Calculated properties

DFT (r2SCAN) gives Si-site Fe impurity at the Lomer edge dislocation with C core in SiC (silicon carbide) (F4̄3m, cubic) (Burgers vector 1/2⟨110⟩, line along ⟨110⟩, glide plane (001), core structure: 5/7 ring, one defect per 12.3 Å of line) (remark: this method missed its lab check in Si; the crystal between the cell's cores is strongly sheared) a binding energy to the dislocation (positive if they attract, Fermi level 0.34 eV above the valence band) of 1.08 eV and a binding energy to the dislocation (positive if they attract, Fermi level 1.66 eV above the valence band) of 1.41 eV.